Calculated properties

gas-phase dissociative ionization e⁻ + P(NEtMe)2(OH) → P(NEtMe)(OH) + NEtMe⁺ (rearranged) + 2 e⁻ / ωB97M-V//ωB97X-D3(BJ) (remark: not checked against measurements) / thermodynamic threshold energy at 0 K: 8.27 eV
gas-phase dissociative ionization e⁻ + Pt(CO)2(py) → Pt(CO)(py)⁺ + CO + 2 e⁻, py: pyridine / B2GP-PLYP-D3(BJ)//ωB97X-D3(BJ) (remark: not checked against measurements) / thermodynamic threshold energy at 0 K: 8.36 eV
gas-phase ion-pair formation e⁻ + TeH(NMe2) → TeH⁻ + NMe2⁺ (rearranged) + e⁻ / PBE0-D3(BJ)//ωB97X-D3(BJ) (remark: not checked against measurements) / thermodynamic threshold energy at 0 K: 5.49 eV
gas-phase dissociative electron attachment e⁻ + LaCl2(OEt) → LaCl2 + OEt⁻ / B2GP-PLYP-D3(BJ)//ωB97X-D3(BJ) (remark: not checked against measurements) / thermodynamic threshold energy at 0 K: 3.35 eV
the gas-phase dissociative electron attachment e⁻ + NbF5(AsH3) → NbF5⁻ + AsH3 / CCSD(T)//ωB97X-D3(BJ) (remark: not checked against measurements) / thermodynamic threshold energy at 0 K: -1.51 eV
gas-phase dissociative electron attachment e⁻ + Ti(OMe)3(OSiMe3) → Ti(OMe)3 + OSiMe3⁻ / r2SCAN-D4//ωB97X-D3(BJ) (remark: not checked against measurements) / thermodynamic threshold energy at 0 K: 2.11 eV
gas-phase dissociative ionization e⁻ + CrO2H(NMe2) → CrO2H + NMe2⁺ (rearranged) + 2 e⁻ / CCSD(T)//ωB97X-D3(BJ) (remark: not checked against measurements; some of this molecule's thresholds have a large triples correction) / thermodynamic threshold energy at 0 K: 9.54 eV
gas-phase dissociative electron attachment e⁻ + TiCp(NMe2) → TiCp⁻ + NMe2 / CCSD(T)//ωB97X-D3(BJ) (remark: not checked against measurements; a ground state's spin is unsure) / thermodynamic threshold energy at 0 K: 3.25 eV
gas-phase dissociative ionization e⁻ + TaEtCl3 → TaCl3⁺ + C2H5 + 2 e⁻ / CCSD(T)//ωB97X-D3(BJ) (remark: not checked against measurements) / thermodynamic threshold energy at 0 K: 10.25 eV
the gas-phase dissociative electron attachment e⁻ + PhNMe2 → C7H8N (SMILES C[N]c1ccccc1) + CH3⁻, parent molecule: N,N-dimethylaniline / CCSD(T)//ωB97X-D3(BJ) (remark: not checked against measurements) / thermodynamic threshold energy at 0 K: 2.91 eV
gas-phase dissociative electron attachment e⁻ + MgCp2(NH3) → MgCp(NH3)⁻ (as loosely held pieces) + Cp / ωB97M-V//ωB97X-D3(BJ) (remark: not checked against measurements) / thermodynamic threshold energy at 0 K: 2.61 eV
gas-phase dissociative electron attachment e⁻ + ScEt2(OH) → ScEt(OH)⁻ + C2H5 / PBE0-D3(BJ)//ωB97X-D3(BJ) (remark: not checked against measurements) / thermodynamic threshold energy at 0 K: 2.06 eV
gas-phase dissociative electron attachment e⁻ + Sc(OH)(OiPr)2 → Sc(OH)(OiPr) + OiPr⁻ / B2GP-PLYP-D3(BJ)//ωB97X-D3(BJ) (remark: not checked against measurements) / thermodynamic threshold energy at 0 K: 3.28 eV
gas-phase ion-pair formation e⁻ + Cu(nacnac)(PF3) → Cu(nacnac)⁺ + PF3⁻ + e⁻, nacnac: N,N'-dimethyl-2,4-pentanediiminato / PBE0-D3(BJ)//ωB97X-D3(BJ) (remark: not checked against measurements) / thermodynamic threshold energy at 0 K: 8.15 eV
gas-phase dissociative ionization e⁻ + S(OH)(OtBu) → S(OH)⁺ + OtBu + 2 e⁻ / r2SCAN-D4//ωB97X-D3(BJ) (remark: not checked against measurements) / thermodynamic threshold energy at 0 K: 11.95 eV
the gas-phase dissociative electron attachment e⁻ + CrCp(NH2) → CrCp⁻ + NH2 / r2SCAN-D4//ωB97X-D3(BJ) (remark: not checked against measurements) / thermodynamic threshold energy at 0 K: 2.62 eV